First-principles data

At the r²SCAN+rVV10 level, an intermetallic ZrPdIn₂(001) slab (Cmcm) (10.4 Å slab) shows a WF of 4.2 eV.